Computed values

- K4HgAs2 (space group R-3m): r2SCAN meta-GGA lowest optical-branch frequency at the BZ center (negative for an imaginary mode) 36.35 1/cm
- orthorhombic ordered Cd0.8Hg0.2S (space group Imm2, no. 44), +3% (001) biaxial strain, out-of-plane dimension fixed: PET-MAD-S 1.6+D3(BJ) (machine-learned potential) lowest optical-branch frequency at the BZ center (negative for an imaginary mode) 26.51 1/cm
- PbRu3O8 (space group C2/m): GFN1-xTB (tight binding) lowest optical-branch frequency at the BZ center (negative for an imaginary mode) -84.32 1/cm
- HfZr3S8 (space group Pm): MACE-MPA-0 (machine-learned potential) lowest optical-branch frequency at the BZ center (negative for an imaginary mode) 63.17 1/cm
- hexagonal K3Br2I (space group P-6m2, no. 187): DFT (PBEsol) lowest optical-branch frequency at the BZ center (negative for an imaginary mode) 43.20 1/cm, average electronic part of the relative permittivity 2.744, long-wavelength index of refraction (isotropic average) 1.657, birefringence (n_e − n_o) 0.009
- trigonal ordered AlP0.5As0.5 (space group P3m1, no. 156), under biaxial strain of +0.75% in the (0001) plane: DFT (PBEsol) lowest optical-branch frequency at the BZ center (negative for an imaginary mode) 49.00 1/cm, average electronic part of the relative permittivity 8.941, long-wavelength index of refraction (isotropic average) 2.990, birefringence (n_e − n_o) -0.017
- orthorhombic ordered Cd0.2Hg0.8Se (space group Imm2, no. 44): SevenNet-l3i5 (machine-learned potential) lowest optical-branch frequency at the BZ center (negative for an imaginary mode) 22.39 1/cm
- monoclinic BiSbTe3 (space group Cc, no. 9): PET-MAD-S 1.6 (machine-learned potential) lowest optical-branch frequency at the BZ center (negative for an imaginary mode) 30.00 1/cm
- PbSi2C3 (space group Imm2): DFT (PBEsol) lowest optical-branch frequency at the BZ center (negative for an imaginary mode) 157.9 1/cm
- rock-salt indium nitride, +1.5% strain applied along the [001] axis: DFT-LDA lowest optical-branch frequency at the BZ center (negative for an imaginary mode) 214.0 1/cm
- SrPbPBr (space group Pmm2): r2SCAN meta-GGA lowest optical-branch frequency at the BZ center (negative for an imaginary mode) -26.53 1/cm
- RuPdPt2Ge4 (space group Pm): SevenNet-0 (machine-learned potential) lowest optical-branch frequency at the BZ center (negative for an imaginary mode) 44.43 1/cm
- orthorhombic ordered LaCl1.5I1.5 (space group Amm2, no. 38): PBE+D3(BJ) lowest optical-branch frequency at the BZ center (negative for an imaginary mode) 54.09 1/cm, average electronic part of the relative permittivity 5.079
- orthorhombic CoPt2Ni (space group Pmmm, no. 47): MACE-MPA-0 (machine-learned potential) lowest optical-branch frequency at the BZ center (negative for an imaginary mode) 82.28 1/cm
- hexagonal ordered NiP0.5As0.5 (space group P-6m2, no. 187): DFT-LDA lowest optical-branch frequency at the BZ center (negative for an imaginary mode) 116.6 1/cm
- TiO2 (space group Pnma): DFT (PBEsol) lowest optical-branch frequency at the BZ center (negative for an imaginary mode) 25.12 1/cm, average electronic part of the relative permittivity 4.351, long-wavelength index of refraction (isotropic average) 2.086; vs observed: TiO2 (phase not stated): refractive index = 2.45 (at 4300 nm); TiO2 (rutile, P42/mnm): electronic permittivity = 7.37 (weighted mean over directions)
- GeSiC2 (space group P3m1), +2% biaxial strain in the (0001) plane, other dimensions held: DFT (PBEsol) lowest optical-branch frequency at the BZ center (negative for an imaginary mode) 132.5 1/cm, average electronic part of the relative permittivity 7.745
- monoclinic ZrNb7N8 (space group C2/m, no. 12): PET-OMAD-S (machine-learned potential) lowest optical-branch frequency at the BZ center (negative for an imaginary mode) 63.84 1/cm
- trigonal tellurium (space group P3221, no. 154), at a pressure of 0.5 GPa: PBE+D3(BJ) lowest optical-branch frequency at the BZ center (negative for an imaginary mode) 80.83 1/cm
- rhombohedral SrSn2As2 (space group R-3m, no. 166), under biaxial strain of +0.8% in the (0001) plane: MACE-MPA-0 (machine-learned potential) lowest optical-branch frequency at the BZ center (negative for an imaginary mode) 55.06 1/cm
- monoclinic SnSi2O6 (space group C2, no. 5), -3% strain applied along the [100] axis: rigid-ion Morse (force field) lowest optical-branch frequency at the BZ center (negative for an imaginary mode) 122.6 1/cm
- SnGeO4 (space group Cmmm), on the lattice of TiGeO4: MACE-MPA-0 (machine-learned potential) lowest optical-branch frequency at the BZ center (negative for an imaginary mode) 39.86 1/cm
- orthorhombic Ni2PtPd (space group Pmmm, no. 47): SevenNet-0 (machine-learned potential) lowest optical-branch frequency at the BZ center (negative for an imaginary mode) 73.37 1/cm
- TiCoAgAl (space group P4mm), -3.6% biaxial strain in the (001) plane: EAM (force field) (remark: doubtful: it relaxed to a cell whose proportions differ from the given one's by over 8%) lowest optical-branch frequency at the BZ center (negative for an imaginary mode) 83.54 1/cm
- cubic gallium phosphide, under biaxial strain of +1% in the (110) plane: PET-OMAD-S (machine-learned potential) lowest optical-branch frequency at the BZ center (negative for an imaginary mode) 338.2 1/cm
- rhombohedral ordered Sn0.25Si0.75 (space group R3m, no. 160), at the lattice parameters of GeSi3: GFN1-xTB (tight binding) lowest optical-branch frequency at the BZ center (negative for an imaginary mode) 26.64 1/cm
- gallium antimonide-I, under biaxial strain of +4.5% in the (001) plane: MACE-MPA-0 (machine-learned potential) lowest optical-branch frequency at the BZ center (negative for an imaginary mode) 184.5 1/cm
- rhombohedral RbZn2BO3Br2 (space group R32, no. 155): AM05 lowest optical-branch frequency at the BZ center (negative for an imaginary mode) 32.27 1/cm
- rhombohedral MoSTe (space group R3m, no. 160), under biaxial strain of +1.2% in the (0001) plane: rev-vdW-DF2 lowest optical-branch frequency at the BZ center (negative for an imaginary mode) 158.7 1/cm
- trigonal Ag3In (space group P-3m1, no. 164): DFT (PBEsol) lowest optical-branch frequency at the BZ center (negative for an imaginary mode) 50.88 1/cm
- Ga2TeS (space group P-6m2): r2SCAN+rVV10 lowest optical-branch frequency at the BZ center (negative for an imaginary mode) 14.04 1/cm
- orthorhombic LuYZrTa (space group Pmm2, no. 25): SevenNet-l3i5 (machine-learned potential) lowest optical-branch frequency at the BZ center (negative for an imaginary mode) 52.12 1/cm